DFT results

SnGe₂SeTe₂ (I4/mmm); GGA-PBEsol; enthalpy of formation -0.20 eV atom⁻¹
Ag₂Zn₃In₃ (R32); GGA-PBEsol; enthalpy of formation 0.05 eV atom⁻¹